Computed values

r2SCAN+rVV10 and r2SCAN predicts that BaAg2SiSe3S (space group P1) (remark: signs depend on the cell's orientation) has a piezoelectric charge coefficient d21 of -3.2 pC/N, a piezoelectric charge coefficient d22 of 5.0 pC/N, a piezoelectric charge coefficient d23 of -0.6 pC/N, a piezoelectric charge coefficient d24 of -2.8 pC/N, a piezoelectric charge coefficient d25 of 0.1 pC/N and a piezoelectric charge coefficient d26 of 2.5 pC/N.
DFT-r2SCAN gives monoclinic SrHfGe2O7 (space group C2) (remark: signs depend on the cell's orientation) a piezoelectric charge coefficient d14 of 5.3 pC/N, a piezoelectric charge coefficient d16 of 4.5 pC/N, a piezoelectric charge coefficient d21 of 1.1 pC/N, a piezoelectric charge coefficient d22 of -3.1 pC/N, a piezoelectric charge coefficient d23 of -1.1 pC/N and a piezoelectric charge coefficient d25 of 3.2 pC/N.